| Formula | Symmetry | System | Theory | Remark | Result |
|---|---|---|---|---|---|
| amorphous InGaZnO4 with 6.9 OH per nm² | - | band of the O-H stretch of OH bonded to Ga (one mode per cell) at the reacting site before the step O-AlCl2* + H2O → O-AlCl(OH)* + HCl (earlier: AlCl3 monomer binds at O-H and loses Cl as HCl), 1.2 nm² cell | DFT (PBEsol) | such values missed their lab check in r2SCAN+rVV10; one small patch, and a learned potential made the glass | harm. freq. 3703 cm⁻¹ |
| MgO (magnesium oxide) | - | Co on the Mg site, charge 0, spin 3/2, about D2h symmetry, nucleus: Co with 6 O at 2.12 to 2.13 Å, part of the defect and with the most spin | r²SCAN on HSE06 geometries | not checked against measurements | ⁵⁹Co NQCC -111 MHz |
| sapphire (alumina) | - | Si on the Al site neighboring Zr on the Al site, charge +1, spin 1/2, about C1 symmetry, nucleus: Si with 6 O at 1.69 to 1.91 Å, part of the defect, 3.31 Å from the atom with the most spin | r²SCAN on HSE06 geometries | this charge is never the stable one | spin density integrated over the atom's Voronoi cell 0.013 electrons |
| clean (110) surface of Ta | - | reaction MoCl4* → MoCl3* + Cl* (further dissociation; following MoCl5 → MoCl4* + Cl*; the grafted Mo is bonded to four Ta of the surface), 1.23 nm² supercell | r²SCAN+rVV10 | not checked against measurements; other bonds change too; the starting surface has a lower form | reaction energy -0.31 eV |
| 4H-silicon carbide | P63mc | Si-on-C antisite neighboring a F interstitial defect, at the k site of the C sublattice, magnetization 1 μB (charge state +2) and 0 μB (charge state +1), metastable geometry in charge state +1 | HISS | one charge is never the lowest (negative U); this method missed its lab check | (2+/+) charge transition level above the VBM 0.49 eV; (2+/+) charge transition level below the CBM 3.20 eV |
| amorphous Ga-Zn oxide (Ga:Zn = 5:1) | - | O atom (of a hydroxyl; neighbours Ga at 1.96 Å (which has 5 O), Ga at 1.97 Å (5 O); H at 1.005 Å; 1.01 Å from the defect) at interstitial H (charge +1; as a hydroxyl; nearest metals Ga at 2.3 Å, Ga at 2.4 Å, Ga at 2.5 Å, Ga at 2.6 Å and Ga at 3.4 Å) | LAK ΔSCF on r²SCAN geometries | a learned potential made the glass; includes a lasting rearrangement of the glass; without the cell's charged background, about 0.2 eV higher per unit of positive charge | O 1s binding energy relative to the average for oxygen in the defect-free film 1.06 eV |
| HCOOH* → COOH* + H* on Co(0001) | - | - | optB88-vdW//rev-vdW-DF2 | the same calculation in rev-vdW-DF2 missed its lab check; the barrier may be far too high, as the path may not begin at the reactant's lowest pose; the saddle is mainly another motion than the bond's breaking | transition-state energy relative to the gas-phase reactant -0.25 eV |
| Zr2Al2O7 (amorphous) | - | reaction Zr-O + NH3 → Zr-NH2 + H-O of one molecule with one Zr-O bond, for one 2.17 Å bond chosen as representative, with 7 O around the Zr under attack and 1 Al plus 2 Zr around the leaving O, at 97° and 107° to the bond | r²SCAN+rVV10 | a learned potential made the glass | calculated gamma-point energy gap of the simulation cell before exposure to the molecule 3.92 eV; calculated Γ-point electronic gap of the cell in the initial state (molecule in place, not yet reacted) 4.10 eV |
| hexagonal lanthanum oxide | - | Cr on the La site, total magnetization (μB): 2 for q = +1, 3 for q = 0 | r2SCAN meta-GGA | such values missed their lab check | Franck–Condon energy EFC in final charge state +1, from the ground-state geometry of initial charge state 0 1.43 eV; Huang–Rhys factor in charge state +1, starting from the geometry of charge state 0 35; effective harmonic phonon energy of the q = +1 potential energy curve in the +1/0 configuration coordinate diagram 38 meV; Franck–Condon energy EFC in final charge state 0, from the ground-state geometry of initial charge state +1 1.37 eV; Huang–Rhys factor in charge state 0, starting from the geometry of charge state +1 36; effective harmonic phonon energy of the q = 0 potential energy curve in the +1/0 configuration coordinate diagram 34 meV |
| Al(CH3CH(CH2)CH3)* + H* → Al* + CH3CH(CH3)CH3* at the Al-terminated NiAl(100) surface | - | - | rev-vdW-DF2 | - | TS Al···C distance (bond cleavage) 2.22 Å; d(C–H) at the transition state for the incipient bond 1.55 Å; magnitude of the TS imaginary frequency with the slab atoms held fixed 1400 cm⁻¹; net adsorbate charge at the transition state from Bader analysis -0.37 e; ZPE correction to Ea,fwd -0.03 eV |
| a single Ag adatom on Ge(100)-(2×1), with one H on each dimer atom | - | - | transition-state theory on HSE06//r²SCAN+rVV10 with r²SCAN+rVV10's prefactor | the same calculation in r2SCAN+rVV10 missed its lab check on barriers; it lies within the top layers, so is no ordinary adatom; only a scale, as the barrier is under 3 kT | jump rate per path along the easiest diffusion direction at 25 °C 5.8e+11 s⁻¹; jump rate per path along the easiest diffusion direction at 100 °C 6.7e+11 s⁻¹; jump rate per path along the easiest diffusion direction at 250 °C 7.9e+11 s⁻¹; jump rate per path along the easiest diffusion direction at 400 °C 8.6e+11 s⁻¹ |
| O vacancy near the interface of a-SiO2 on ML MoS2 | - | 4.5 Å into the amorphous SiO2 from interface 1, total charge 0, reaction: Si-Si + a free H atom → Si• + H-Si, or a bridge of H | HSE06+D3(BJ) | one path at one site in one model; may include a change elsewhere in the stack; not checked against measurements | reverse reaction barrier 0.77 eV |
| H interstitial in amorphous SnO2 | - | sample #2 (156 atoms), Fermi level at the CBM, relative to ½H2 | HSE06 (relaxed in HSE06) | a learned potential made the glass; not checked against measurements; includes a lasting rearrangement of the glass | minimum E_form over sites (q = -1, hydroxyl next to 2 trapped electrons) -0.79 eV |
| C (carbon) | Fd-3m | substitutional Si neighboring a native C interstitial, defect charge +1, near-Cs geometry, strictly C1 | RPBE at r²SCAN's lattice | - | minimum C-C bond distance at the defect site 1.303 Å |
| fluorine-terminated m-HfO2(001) with a bridging F density of 7.6 nm⁻² | - | Si atom (bonded to N and 3 C) of intact adsorbed SiMe3(NMe2), θ = 0.95 nm⁻² | r²SCAN+rVV10 | one of several forms of this termination; the surface is metastable, as it has a lower form | bonded Si–N distance 1.84 Å; d_min(Si–C) 1.86 Å; longest Si–C bond length 1.88 Å; vertical distance above the highest heavy atom of the adsorbate-free surface 2.7 Å |
| clean CoSi2(111) surface with Si–Co–Si trilayer termination | - | surface Si atom (bonded to 3 Co and Si, and to Co of the adsorbate; 0.1 Å above the adsorbate-free surface's top heavy atom) beside intact adsorbed Co2(CO)8, θ = 0.91 nm⁻² | PBEsol ΔSCF on r²SCAN+rVV10 geometries | its lab check passed, but had no case like this; at best metastable, as a reacted form is lower | Si 2p3/2 binding energy (referenced to the Fermi level, calibrated to one measured line) 99.45 eV; Si 2p3/2 BE shift from the substrate signal -0.12 eV |
| H3O⁺-promoted hydrolysis of the Si–O bond in the Al silicate model cluster Si(OH)3-OAl(OH)2(H2O) in water | - | explicit solvation by 3 further H2O, 1 mol dm⁻³ etchant, by an associative mechanism | ωB97M-V/C-PCM//B3LYP-D4 | this method missed its lab check; the change with temperature is unreliable; the metal has fewer neighbors than in many solids, so may react far more easily than its film; the metal may hold too few waters; forms with a further bridge, which can be much lower, were left out | decadic logarithm of the Eyring–Polanyi rate per bond in s⁻¹ at 80 °C with etchant at 1 mol dm⁻³ 0.7; decadic logarithm of the Eyring–Polanyi rate per bond in s⁻¹ at 160 °C with etchant at 1 mol dm⁻³ 2.7 |
| Sc in place of Al paired with a vacancy of N at the 180° domain wall on (21-30) in wurtzite AlN | - | an IDB* with a kink every 2½ cells, whose step moves those kinks, charge +1, defect at (0.333, 0.667, 0) and (-0.333, 0.333, 0) of the non-polar parent's cell, one defect per 123 Å² of wall | r²SCAN on r²SCAN+rVV10 geometries | not checked against measurements; uncorrected for its images' field, which can attract the wall | overall activation energy for the domain wall to cross the defect, easier direction 1.864 eV; Ea for domain-wall motion past the defect (overall, hard direction) 1.921 eV |
| HfSiO4 | I41/amd | Al on Si's site next to F on O's site, charge -1, spin 1/2, about Cs symmetry, nucleus: O with 1 Si at 1.60 Å and 2 Hf at 2.18 to 2.19 Å, 2.18 Å from the atom with the most spin, mean of 2 alike | HSE06 hybrid DFT | this charge is never the stable one | oxygen-17 hyperfine interaction tensor eigenvalue closest to zero 4.14 MHz; principal component of A(¹⁷O) with the second-largest magnitude 9.20 MHz; ¹⁷O HFC principal value Aii (greatest in magnitude) 9.64 MHz; core-polarization contribution to the ¹⁷O isotropic hyperfine coupling constant 0.28 MHz |
| α-cristobalite SiO2(101) surface with 4.9 single silanol groups/nm² | - | reaction O-InEt2* + H2O → O-InEt(OH)* + C2H6 (co-reactant's ligand exchange; following O-H* + InEt3 → O-InEt2* + C2H6; the grafted In is bonded to one O and one OH of the surface), cell area 1.63 nm² | HSE06-D3(BJ)//r²SCAN+rVV10 with a ωB97M-V cluster correction | r2SCAN+rVV10 missed its lab check on barriers | transition-state energy above the adsorbed reactants 1.30 eV; energy of the transition state with respect to the infinitely separated reactants 0.54 eV; transition-state energy relative to the adsorbed products 1.16 eV |
| substitutional Hf at the Si site 0.4 Å below the Sc-terminated ScSi(010) surface | - | axes c < a < b | BEEF-vdW on rescaled rev-vdW-DF2 geometries | the same calculation in rev-vdW-DF2 missed its lab check on pure metals; run without spin, though it may be magnetic; reference state: run without spin, though it may be magnetic | solute segregation energy (zero at the corresponding site 5.4 Å deep, negative where this site is more stable) -0.50 eV |
| GaAs (gallium arsenide) | F-43m | Cd substituting for Ga at the As core of a 90° Shockley partial, Burgers vector 1/6⟨112⟩, line along ⟨110⟩, glide plane (111), core structure: glide set, with the double-period reconstruction, one defect per 16.0 Å of line | HSE06 on r²SCAN geometries | the same calculation in r2SCAN missed its lab check in Si; includes the potential of a charged line, which depends on the cell | defect–dislocation interaction energy, attraction counted as positive, Fermi energy 0.25 eV above the valence band edge 0.74 eV; defect–dislocation interaction energy, attraction counted as positive, Fermi energy 1.11 eV above the valence band edge 0.74 eV |
| amorphous In-Ga-Zn oxide (In:Ga:Zn = 1:4:1) | - | mean spectrum of 8 random O atoms, defect-free, quenched sample 5, 1 eV broadening, energy scale calibrated to ZnO's measured peak | LAK with a full core hole on r²SCAN geometries | such values missed their lab check; a learned potential made the glass | leading-edge position of the O K-edge XAS at σ_abs = 0.25 Mb 532.34 eV; normalized first moment of the O K-edge XAS spectrum over 528–548 eV 538.56 eV; X-ray energy at which the O K-edge absorption has its only peak 535.2 eV |
| a 6-atom Co cluster on bare GaN(10-10) | - | lowest form found, unreacted with the surface | HSE06+D3(BJ)//r²SCAN+rVV10 | the same calculation in r2SCAN+rVV10 missed its lab check; the intact adatom is only metastable | cluster binding energy per atom vs. separated adatoms on the surface (positive = bound) 0.43 eV |